First-principles data

monoclinic NbWS4 [Cm, monoclinic], 2D sheet, thickness of 2 layers
functional: optB88-vdW
work function: 6.18 eV